We ran SOGGA on a (110) slab of tetragonal Mo2RuCu (P4mm, tetragonal) (d_slab = 9.0 Å) and found that its N(E) within ~0.2 eV of EF is 0.988 states/eV per atom.
We ran DFT (r2SCAN) on La2Lu2Te2SeS (P2/m) and found that its N(E) within ~0.4 eV of EF is 0.429 states/eV per atom, its modulus of rigidity (Hill average) is 30.86 GPa, its isotropic Young's modulus in the Voigt–Reuss–Hill (VRH) scheme is 80.64 GPa, its La4Te2SeS–Lu4Te2SeS mixing energy (P2/m endmembers as reference) is 77.13 meV atom⁻¹, its VRH Poisson's ratio is 0.306 and its longitudinal sound velocity vl (polycrystalline) is 3.838 km s⁻¹.
We ran DFT (r2SCAN) on a (010) slab of monoclinic CaAgGe2 (P21/m, monoclinic) (d_slab = 6.4 Å) and found that its N(E) within ~0.2 eV of EF is 0.289 states/eV per atom.
When monoclinic VMoS2Se2 (Cm, monoclinic) is calculated with rev-vdW-DF2, the N(E) within ~0.4 eV of EF is 0.314 states/eV per atom, the degree of spin polarisation around EF is -19.36 % and the largest local spin magnetic moment μ_spin is 0.735 μ_B.
When triclinic Ba2Ru7O18 (P-1, triclinic) is calculated with DFT (r2SCAN), the unit-cell edge length a is 6.756 Å, the unit-cell edge length b is 7.124 Å and the c is 7.537 Å.
We ran LAK on Ba3WO6 (P21/c) (remark: doubtful: it includes the strain energy of another functional's geometry) and found that its formation energy per atom is -2.96 eV/atom.
We ran DFT (r2SCAN) on orthorhombic Y3AlSe2 (Immm, orthorhombic) and found that its mean atomic volume is 25.1 Å³ per atom.
We ran DFT (r2SCAN) on triclinic Sn2SiGe3Se12 (P1, triclinic) and found that its conduction-band effective mass is 0.35 m0.